1. cubic La₂O₃, S on the O site: DD-RSH-CAM (remark: further charges may be stable) spectral width of the emission at room temperature (h⁺ capture, initial q = -1) 0.57 eV
2. BaCaPdAl intermetallic in #160: r2SCAN+rVV10 calculated band-gap energy 0.00 eV
3. Cu₂Cd₀.₅Mn₀.₅SnS₄ in #121, substitutionally disordered alloy: r²SCAN mixing enthalpy ΔH_mix 1.2 meV/atom, mixing enthalpy interaction parameter 0.038 eV per shared site, net spin magnetic moment per atom 0.00 μ_B/atom, ρ 4.58 g/cm³, departure of the cell volume from Vegard's law (positive if larger) 0.0 %
4. h-BN in #194, C-Be pair (C_N–Be_B): r²SCAN lowest obtained energy ΔE_min at 2.89 Å defect spacing and charge -2, measured from the closest-pair configuration -0.88 eV, lowest obtained energy ΔE_min at 3.33 Å defect spacing and charge -2, measured from the closest-pair configuration -1.21 eV
5. devitrite (Na₂Ca₃Si₆O₁₆), H interstitial defect, in the growth that favours it most: r2SCAN with HSE06 band edges defect formation energy at the valence band maximum (q = +1) -1.59 eV, defect formation energy at the valence band maximum (q = 0) 3.02 eV, defect formation energy at the valence band maximum (q = -1) 6.00 eV
6. hexagonal-diamond Ge, substitutional P impurity: r2SCAN with HSE06 band edges (remark: further charges may be stable) charge-state transition level (+/0) referenced to the VBM 0.38 eV, charge-state transition level (+/0) under the CBM 0.01 eV [lab value: Ge (Fd-3m): defect level below the conduction band 0.012 eV (for P, shallow donor)]
7. B4C in Cm, H on C's site, site 2a at 0.57 0 0.92: HSE emission FWHM at room temperature for electron capture in charge state 0 0.56 eV
8. Ag₂MgGeO₄ (001) surface in #82, a half layer of AgMg termination above 2 O, from the bulk band edges: r²SCAN EA 5.48 eV